Simulation summary

Compound  Space group  Theory  Result
C17H19ClN2O  P-1  r²SCAN + spin-orbit coupling  valence spin splitting 0.00 meV; valence spin splitting coefficient α 0.00 eV Å; conduction spin splitting 0.00 meV; conduction spin splitting coefficient α 0.00 eV Å
Cs2KIF8  I-4m2  r2SCAN meta-GGA  energy above hull 65 meV/atom; cohesive energy 3.18 eV/atom; density 4.02 g/cm³; formation energy with spin-orbit coupling -2.293 eV/atom